Simulation summary

Fe6Co2PtNi (P4mm) by PBEsol → DOS within ~0.4 eV of E_F 0.903 states/eV per atom, spin polarization near E_F -43.00 %, Voigt–Reuss–Hill shear modulus 86.81 GPa, VRH-averaged elastic modulus E 229.2 GPa, C11 301.3 GPa, C12 146.1 GPa
CaCsSbBr6 (P312) by PBEsol → C33 10.08 GPa, C44 4.82 GPa, ν_H 0.347, longitudinal sound velocity v_l (polycrystalline) 2.136 km/s, transverse elastic wave velocity in the polycrystal 1.034 km/s, Debye temperature from elastic constants 100.2 K
tin(II) oxide (Pca2_1), freestanding sheet, 2 layers by EV93 → hole conductivity effective mass (directional harmonic mean) 2.343 m_0
A15 PdV3 by rev-vdW-DF2 → DOS within ~0.4 eV of E_F 1.388 states/eV per atom
FeCaSbO5 (C2/c), cadmium substitutional on iron, 1 in 4 by optB88-vdW → cell spin magnetic moment 6 μ_B, highest spin moment of any atom 3.865 μ_B
Mn2CoAl (F-43m), As substituting for Co, 1 in 8 by SevenNet-l3i5 (machine-learned potential) → ΔE_sub 1.59 eV
Sc5SeS4 (R-3m), tellurium substitutional on selenium, 1 in 4 by PBEsol → ΔE_sub 1.27 eV
Cd4Rh3Pd5Ba4 (Cm) by PBEsol → ΔH_f -0.30 eV atom⁻¹
VNCl4 (P-1) by HSE06+D3(BJ) → calculated maximum bandgap in the neighbourhood of the Fermi energy 2.662 eV, calculated ε(lowest unoccupied) − ε(highest occupied) 2.662 eV
AlInZr2 (I-4m2), (100) slab, 10.4 Å film by PBEsol → surface energy γ 1.72 J/m²
wurtz-stannite Cu2MgSiS4, ruthenium substitutional on silicon, 1 in 4 by HSE06 → calculated ε(lowest unoccupied) − ε(highest occupied) 1.574 eV
GaIn4As2Sb3 (Imm2) by PET-OMat-S (machine-learned potential) → Voigt–Reuss–Hill shear modulus 21.52 GPa, VRH-averaged elastic modulus E 55.20 GPa, ν_H 0.283, empirically predicted hardness H_V 3.249 GPa, longitudinal sound velocity v_l (polycrystalline) 3.644 km/s, transverse elastic wave velocity in the polycrystal 2.006 km/s
Zr2NbSnS6Te2 (Cm) by PET-MAD-S 1.6 (machine-learned potential) (remark: doubtful: it includes the strain energy of another functional's geometry) → ΔH_f -1.11 eV atom⁻¹
Co5Hf (F-43m), copper substitutional on cobalt (16-fold site), 1 in 20 by r2SCAN → DOS within ~0.4 eV of E_F 0.986 states/eV per atom, spin polarization near E_F -61.95 %, cell spin magnetic moment 28.05 μ_B, highest spin moment of any atom 1.861 μ_B
L12-ordered CuAu3, rhenium substitutional on copper, 1 in 8 by r2SCAN → ΔE_sub 3.24 eV
Al5NiCoRu3 (P4mm), (110) slab, 8.3 Å film by HSE06 → DOS within ~0.2 eV of E_F 0.370 states/eV per atom
galena (PbS) (Fm-3m), neutral Pb interstitial, 32-atom cell by r2SCAN (remark: doubtful) → cell spin magnetic moment 0.426 μ_B, highest spin moment of any atom 0.043 μ_B
SnCdPbS3 (P3m1), (11-20) slab, 8.1 Å film by MS0 → ionization potential 4.89 eV
Zn2Cd2S3Te (R3m), selenium substitutional on tellurium, 1 in 4 by HSE06 → ΔE_sub -0.76 eV
ScYSe2O6F2 (Pm) by HSE06 → cell volume per atom 15.6 A^3/atom
Cu4Pd5W (P4/mmm), neutral copper monovacancy (site 2 of 2), 40-atom cell by r2SCAN → DOS within ~0.4 eV of E_F 0.725 states/eV per atom
Zr5CSb3 (P6_3/mcm), titanium substitutional on zirconium (17-fold site), 1 in 20 by vdW-DF-cx (remark: doubtful: it includes the strain energy of another functional's geometry) → ΔE_sub 0.73 eV
Pd3K2Se4 (Fmmm) by r2SCAN (remark: doubtful) → hole conductivity effective mass (directional harmonic mean) 0.919 m_0
In2Mg7 (P-31m), (10-10) slab, 9.5 Å film by GAM → surface energy γ 0.89 J/m²